* BaLa2O5Zn in I4/mcm, No. 140: r²SCAN with HSE06 band edges (remark: only lower bounds) n-type doping limit (E_CBM − EF) 1.35 eV